First-principles data

Crystal & Case & Theory & Remark & Result \\
\hline
interstitial Co in amorphous HfSiO4 & q = +3, average of the lowest-energy sites of the cells & DFT (r2SCAN) & a learned potential made the glass & net Bader charge of Co 1.65 e; N↑ − N↓ 4 Bohr magnetons \\
gas-phase dissociation ZrF2(NMe2) → ZrF2 + NMe2 & - & PBE0-D3(BJ)//ωB97X-D3(BJ) & not checked against measurements; a ground state's spin is unsure & BDE(0 K) 4.04 eV \\